Q: What does DFT-HSE06 give for HfSSe (space group C2/m) (on the lattice of PtSSe)?
A: The calculated band gap is 0.4 eV.

Q: What does DFT-HSE06 give for rhombohedral La2CoGe (space group R3m, No. 160) (on the lattice of La2CoSi)?
A: The calculated band gap is 0.0 eV.

Q: What does PBEsol+D3(BJ) give for orthorhombic Au2SnGeTe4 (space group Fmm2, No. 42)?
A: The calculated band gap is 0.0 eV.

Q: What does GW (G₀W₀@PBEsol) give for orthorhombic Sr3SSe2 (space group Immm, No. 71)?
A: The calculated band gap is 3.5 eV.